{"formula": "cubic diamond (carbon)", "case": "defect pair of magnesium at a substitutional site and nitrogen at a substitutional site, charge state +1, S = 1, approximately C_3v symmetry", "xc": "PBEsol on HSE06 geometries", "remark": "such values missed their lab check; not corrected for spin contamination", "spin-spin contribution to the zero-field splitting D [MHz]": 1816, "magnitude of the spin-spin contribution to the fine-structure parameter E [MHz]": 0.00}
{"formula": "IGZO (InGaZnO4)", "sg": "#10", "case": "defect pair of a nitrogen atom occupying an oxygen lattice site and a nitrogen atom occupying an oxygen lattice site, Ga-Zn row ordering, charge state +2, spin 1, at the O site with 2 Ga and 2 Zn at 1.99 Å on average plus the O site with 3 In and 1 Zn at 2.12 Å on average, approximate C1 symmetry", "xc": "PBEsol on HSE06 geometries", "remark": "such values missed their lab check; the ground state is unsure; not corrected for spin contamination", "spin-spin contribution to the zero-field splitting D [MHz]": 16622, "magnitude of the spin-spin contribution to the fine-structure parameter E [MHz]": 192}